First-principles data

| crystal | symmetry | case | experiment | method | remark | result |
|---|---|---|---|---|---|---|
| TaMo3CN | No. 8 | +2.25% biaxial strain in the (001) plane, other dimensions held | - | r2SCAN | - | theoretical VBM–CBM gap 0.00 eV |
| CsBr | Fm-3m | on the lattice of CsI | unstrained CsBr (CsCl type, Pm-3m): electronic permittivity 2.8 (infrared reflectivity oscillator fit); unstrained CsBr (Pm-3m): refractive index 1.67 (at 3000 nm) | LDA | - | average electronic part of the relative permittivity 2.523; direction-averaged n(0) 1.589; n_e − n_o 0.000 |
| Sc3Fe20B6 | No. 225 | - | - | PBE | - | ΔH_f -0.27 eV/atom |
| NaCO2 | P21/c | - | - | HSE06@PBE | - | theoretical minimum direct energy gap 5.253 eV |
| Pr5Fe2In4 | No. 55 | - | - | PBE | - | ΔH_f -0.26 eV/atom |
| Sc2PbSnO6 | No. 123 | - | - | r2SCAN | - | ρ_calc 6.022 g/cc; mean distance to the closest neighbouring atom 2.136 Å; a-axis lattice constant 4.141 Å; lattice constant c 8.232 Å; avg. NN distance at the Sc site (12 neighbors) 2.936 Å |
| ScTaSbP | No. 187 | -1.2% uniaxial strain along [1-100] | - | PET-OMat-S (machine-learned potential) | - | cell volume per atom 19.9 A^3/atom |
| Sn2GeSiO8 | No. 6 | -3% biaxial strain in the (001) plane | - | PBEsol | - | a-axis lattice constant 4.369 Å; b lattice parameter 2.925 Å; lattice constant c 9.482 Å; ρ_calc 6.388 g/cc; mean distance to the closest neighbouring atom 1.892 Å; d_min(Si–first shell) 1.771 Å |
| Ga2AsSb | R3m | +4.5% uniaxial strain along [0001] | - | PBEsol | - | DOS within ~0.2 eV of E_F 0.057 states/eV per atom; energy relative to the unstrained structure 16.66 meV atom⁻¹; uniaxial stress (tension positive) 4.493 GPa |
| HfZrO4 | No. 115 | at 4 GPa | - | PBEsol | without LO-TO splitting | highest optical phonon frequency at Γ 671 cm-1 |
| CrNiB8 | C2/m | - | - | PET-OMat-S (machine-learned potential) | - | cell volume per atom 7.5 A^3/atom |
| YIn4N5 | I4/mmm | - | - | PET-OMat-S (machine-learned potential) | - | min. optical phonon freq. at Γ (imag. as negative) 80.96 cm-1 |
| CrSe | No. 194 | - | - | HSEsol | - | theoretical VBM–CBM gap 0.00 eV |
| Si4N4SO | No. 8 | - | - | SevenNet-0+D3(BJ) (machine-learned potential) | - | min. optical phonon freq. at Γ (imag. as negative) 117.4 cm-1 |
| Sc2Ge2Te5 | No. 164 | - | - | GW (G0W0@PBE) | - | theoretical VBM–CBM gap 1.05 eV |
| rhombohedral Al4C3 | No. 166 | +3% biaxial strain in the (0001) plane, other dimensions held | - | r2SCAN | - | m_h* (harmonic average over directions) 0.706 m0; energy relative to the unstrained structure 27.20 meV atom⁻¹; average in-plane stress (tensile positive) 12.12 GPa |